Calculated properties

According to HSE, CaCoNiSi2 (space group I-4m2) (remark: doubtful: it includes the strain energy of another functional's geometry) has an energy of formation of -0.5 eV/atom.

At the GGA-PBEsol level, a neutral Pd vacancy (next to 3 Hf, 3 In, 4 Pd and 1 Zr) in HfZrPd4In2 (space group P-6m2) (32-atom cell) shows a density of states within about 0.4 eV of the Fermi level of 0.535 states/eV per atom.

At the GGA-PBEsol level, Pb5CdS6 (space group P-3m1) shows a bulk modulus of 64 GPa.

According to GGA-PBEsol, the (001) surface of Ni3Si4 (space group C2/m) (4.5 Å film) has a work function of 4.6 eV.

According to PET-OMat-S (machine-learned potential), a neutral Al-on-Li antisite in Li2InAlSe4 (space group I-42m) (40-atom cell, from the pure elements) has a defect formation energy of 2.2 eV.

At the r²SCAN level, Hf5Ti2C3N4 (space group R3m) shows an energy of formation of -1.5 eV/atom.

According to rMS-RPBEl, a neutral Hf monovacancy (VHf) (8-fold site) in Hf5Si4 (space group P-31m) (54 atoms per supercell) has a density of states within about 0.4 eV of the Fermi level of 0.456 states/eV per atom.

According to optPBE-vdW, the (101) CaCu8As4 surface (space group I4/m) (7.1-Å-thick slab) has a density of states within about 0.2 eV of the Fermi level of 0.446 states/eV per atom.